At the MS0 level, monoclinic NaInAs in C2/m shows a m_e* of 0.11 mₑ. At the AM05 level, monoclinic ordered Ba0.5Sr0.5O2 in C2/m (1/1 superlattice) shows a m_e* of 0.57 mₑ. According to r2SCAN+D3(BJ)-ATM, CeSnO4 in P4/nmm (2 + 2 superlattice) has a m_e* of 0.34 mₑ. At the BLYP level, tetragonal CaMgGeSiN4 in I-4 (1/1 superlattice) shows a m_e* of 0.32 mₑ. According to SCAN, trigonal Y2InGaC2O2 in P3m1 (1/1 superlattice) (remark: doubtful) has a m_e* of 0.65 mₑ. At the DFT-HSE06 level, tetragonal Cu2AlGaTe4 in I-4 (1/1 superlattice) (remark: doubtful) shows a m_e* of 0.24 mₑ. At the DFT-r2SCAN level, monoclinic Sr2CaMgPb2 in P2_1/c (2/2 superlattice) (remark: doubtful: the gap is so narrow that the bands may be inverted) shows a m_e* of 0.23 mₑ. At the PBEsol+D3(BJ) level, monoclinic B4SbAsP2 in Pm (2/2 superlattice) (remark: doubtful: the gap is so narrow that the bands may be inverted) shows a m_e* of 0.31 mₑ. According to DFT-PBEsol, ScAlO3 in Pm-3m has a m_e* of 0.59 mₑ. At the vdW-DF2 level, FrCsPtH2 in I4mm (1 + 1 superlattice) shows a m_e* of 0.37 mₑ. According to DFT (LDA), monoclinic ordered SnS0.25Se0.75 in Pm has a m_e* of 0.20 mₑ. According to DFT-HSE06, orthorhombic CdHgZn4Se2Te4 in C222 (1/1 superlattice) has a m_e* of 0.07 mₑ.